Calculated properties

At the HSE06 level, chalcopyrite BeGeN2 shows a HSE06 Fermi surface complexity factor for electrons of 2.2, a HSE06 electron effective mass along the lightest direction of 0.31 mₑ, a HSE06 electron effective mass along the heaviest direction of 0.42 mₑ, a min[E_CB2(k) − E_CB1(k)] for k near the CBM (HSE06) of 0.00 eV, an assured Fermi surface complexity factor for electrons from HSE06 of 1.4 and an assured DOS mass md* for electrons from HSE06 of 0.47 mₑ.